DFT results

* ZrNb₂N₃ in No. 71, -1.2% biaxial strain parallel to (100): PET-OMat-S (machine-learned potential) E_strain 4.898 meV atom⁻¹, mean biaxial stress (tension positive) -5.886 GPa